Computed values

[PBEsol ΔSCF on r2SCAN+rVV10 geometries] bare RuAl (110) substrate, surface Ru atom (bonded to H, 6 Al and 4 Ru; level with the adsorbate-free surface's top heavy atom) beside intact adsorbed AlEt3, surface coverage 1.00 nm⁻² (remark: its lab check passed, but had no case like this): Ru 3d5/2 relative binding energy (substrate line set to zero) = -0.02 eV